Simulation summary

[LAK] InIr4Sc5 (P4/mmm) (remark: doubtful: it includes the strain energy of another functional's geometry): energy of formation = -1.05 eV/atom
[DFT-HSE06] Sc3ZnO (P63/m), neutral N interstitial, 30-atom cell: density of states within about 0.4 eV of the Fermi level = 0.582 states/eV per atom
[DFT-r2SCAN] GaCr4AuS8 (F-43m), neutral vacancy on the Cr sublattice, 28-atom host supercell (remark: not the ground state): mean outward shift of the defect site's first shell of neighbours = 0.065 Å, largest shift of a host atom = 0.193 Å
[DFT-r2SCAN] CoGdSi3 (I4mm), Bi-for-Si substitution (5-fold site), substituted fraction x = 1/15: density of states within about 0.4 eV of the Fermi level = 0.333 states/eV per atom, spin polarisation near the Fermi level = 2.36 %, net spin moment of the cell = 34.84 μB, largest spin moment on one atom = 7.058 μB
[r2SCAN+SOC] Pt2RuNb (P4/mmm): density of states within about 0.4 eV of the Fermi level = 0.556 states/eV per atom
[DFT-HSE06] Ge5Si2C9 (Pm), neutral native Ge interstitial, 32-atom supercell, referenced to the pure elements (remark: doubtful: it includes the strain energy of another functional's geometry): defect formation energy = 3.10 eV
[PBEsol+DMFT] TiYSi2O7 (C2), H-for-O substitution (site 2 of 4), 7.14% H substitution: largest lasting moment of a d shell in the paramagnet = 1.888 μB, largest instantaneous moment of a d shell = 2.041 μB
[DFT-PBEsol] LiNaTe (P4/nmm): lowest optical phonon at the zone centre (negative if imaginary) = 69.50 cm⁻¹